Crystal & Symmetry & Functional & Result \\
\hline
La$_2$Pd$_3$AuGa$_4$ & #115 & r2SCAN & average Bader volume of La 22.1 Å3; average Bader volume of Pd 22.1 Å3; average Bader volume of Au 23.8 Å3; average Bader volume of Ga 16.2 Å3 \\
Fe$_5$Ti$_3$O$_{12}$ & #1 & r2SCAN+U & average Bader volume of Fe 8.7 Å3; average Bader volume of Ti 7.0 Å3; average Bader volume of O 12.0 Å3 \\
CrV$_2$O$_6$ & #136 & r2SCAN+U & average Bader volume of Cr 7.5 Å3; average Bader volume of V 6.4 Å3; average Bader volume of O 11.3 Å3 \\
YRuB$_2$ & #62 & r2SCAN & average Bader volume of Y 13.4 Å3; average Bader volume of Ru 17.4 Å3; average Bader volume of B 9.5 Å3 \\
Na3Ce2YSe6 & C2/m & r2SCAN+rVV10 & average Bader volume of Na 9.7 Å3; average Bader volume of Ce 21.0 Å3; average Bader volume of Y 15.3 Å3; average Bader volume of Se 38.9 Å3 \\
YMgPt$_4$Si$_2$ & #38 & r2SCAN & average Bader volume of Y 13.3 Å3; average Bader volume of Mg 5.8 Å3; average Bader volume of Pt 22.8 Å3; average Bader volume of Si 11.1 Å3 \\
CaV$_4$O$_{10}$ & #25 & r2SCAN+U & average Bader volume of Ca 11.7 Å3; average Bader volume of V 7.4 Å3; average Bader volume of O 14.9 Å3 \\
Rb$_3$Ac$_3$NpS$_8$ & #166 & r2SCAN+rVV10 & average Bader volume of Rb 29.0 Å3; average Bader volume of Ac 25.5 Å3; average Bader volume of Np 19.6 Å3; average Bader volume of S 36.6 Å3 \\